Calculated properties

crystal; system; functional; remark; result
amorphous indium gallium zinc oxide with an atomic ratio of In:Ga:Zn = 1:4:1; "Ga atom (bonded to 4 O; 2.67 Å from the defect) at interstitial H (charge +1; as a hydroxyl; nearest metals Zn at 2.5 Å, Ga at 2.5 Å, Ga at 2.6 Å, Zn at 2.6 Å and Ga at 2.7 Å)"; HSE06 on r2SCAN geometries; "such values missed their lab check; a learned potential made the glass"; quadrupole coupling C_Q of ⁷¹Ga 7.4 MHz
Ga2O3 (amorphous); "Ga atom (bonded to 5 O; 3.63 Å from the defect) at an O vacancy holding two H (charge +2; as one H on metal and a hydroxyl; the missing O was bonded to 3 Ga; nearest metals Ga at 1.8 Å, Ga at 1.8 Å, Ga at 2.3 Å, Ga at 2.9 Å and Ga at 3.3 Å)"; HSE06 on r2SCAN geometries; "such values missed their lab check; a learned potential made the glass"; quadrupole coupling C_Q of ⁷¹Ga 19.5 MHz
amorphous InGaO_x (In/Ga = 1/5); "Ga atom (bonded to 5 O; 3.67 Å from the defect) at an O vacancy (charge 0; the missing O was bonded to 3 Ga; nearest metals Ga at 1.5 Å, Ga at 2.0 Å, Ga at 2.1 Å, In at 3.5 Å and Ga at 3.7 Å)"; LAK on r2SCAN geometries; "such values missed their lab check; a learned potential made the glass"; quadrupole coupling C_Q of ⁷¹Ga 15.7 MHz
amorphous GaZnO_x (Ga/Zn = 1/1); "Ga atom (bonded to 4 O; 3.25 Å from the defect) at interstitial H (charge -1; as H on metal; nearest metals Zn at 1.6 Å, Zn at 1.7 Å, Ga at 2.8 Å, Ga at 3.3 Å and Zn at 3.4 Å)"; HSE06 on r2SCAN geometries; "such values missed their lab check; a learned potential made the glass; usually not the lowest form at this charge; includes a lasting rearrangement of the glass"; quadrupole coupling C_Q of ⁷¹Ga 13.2 MHz
amorphous GaZnO_x (Ga/Zn = 5/1); "Ga atom (bonded to 4 O; 3.12 Å from the defect) at an O vacancy with one H 2.9 Å away (charge -1; as H on metal; the missing O was bonded to 3 Ga; the metals nearest to the vacant site are Ga at 1.5 Å, Ga at 1.6 Å, Ga at 2.1 Å, Ga at 3.1 Å and Ga at 3.5 Å)"; LAK on r2SCAN geometries; "such values missed their lab check; a learned potential made the glass; metals trap two of the electrons"; quadrupole coupling C_Q of ⁷¹Ga -23.8 MHz
amorphous InGaO_x (In/Ga = 1/1); "Ga atom (neighbours O at 1.82, 1.89 and 1.93 Å; H at 1.56 Å; nearest metal Ga at 2.88 Å; 1.56 Å from the defect) at an O vacancy with one H 3.0 Å away (charge +1; as H on metal; the missing O was bonded to 2 In and 2 Ga; the metals nearest to the vacant site are In at 2.2 Å, Ga at 2.4 Å, Ga at 2.4 Å, In at 2.8 Å and Ga at 3.4 Å)"; HSE06 on r2SCAN geometries; "such values missed their lab check; a learned potential made the glass"; "quadrupole coupling C_Q of ⁷¹Ga 26.8 MHz; field-gradient asymmetry η 0.87"
amorphous Ga-Zn oxide (Ga:Zn = 2:1); "Ga atom (bonded to 4 O; 3.79 Å from the defect) at an O vacancy holding one H (charge +1; as H on metal; the missing O was bonded to 3 Ga; nearest metals Ga at 1.6 Å, Ga at 2.7 Å, Ga at 3.2 Å, Ga at 3.4 Å and Zn at 3.4 Å)"; r2SCAN; "such values missed their lab check; a learned potential made the glass; the sign means little, as η is near 1"; "quadrupole coupling C_Q of ⁷¹Ga 13.0 MHz; field-gradient asymmetry η 0.93"
InGaZnO4 (amorphous); "Ga atom (bonded to 4 O; 2.92 Å from the defect) at an O vacancy (charge +2; the missing O was bonded to 2 Ga and 1 Zn; nearest metals Zn at 2.1 Å, Ga at 2.4 Å, Zn at 2.9 Å, Ga at 2.9 Å and In at 3.1 Å)"; r2SCAN; "such values missed their lab check; a learned potential made the glass"; "quadrupole coupling C_Q of ⁷¹Ga 18.2 MHz; field-gradient asymmetry η 0.89"
amorphous InGaO_x (In/Ga = 1/2); "Ga atom (bonded to 5 O; 2.95 Å from the defect) at an O vacancy with one H 3.4 Å away (charge +1; as H on metal; the missing O was bonded to 1 In and 3 Ga; the metals nearest to the vacant site are Ga at 1.8 Å, Ga at 2.0 Å, Ga at 2.2 Å, In at 2.7 Å and Ga at 3.3 Å)"; LAK on r2SCAN geometries; "such values missed their lab check; a learned potential made the glass"; quadrupole coupling C_Q of ⁷¹Ga 11.2 MHz
amorphous indium gallium zinc oxide with an atomic ratio of In:Ga:Zn = 1:2:1; Ga atom (bonded to 4 O at 1.83 to 1.90 Å), pristine, quenched model 6; HSE06 on r2SCAN geometries; "such values missed their lab check; a learned potential made the glass"; quadrupole coupling C_Q of ⁷¹Ga 15.0 MHz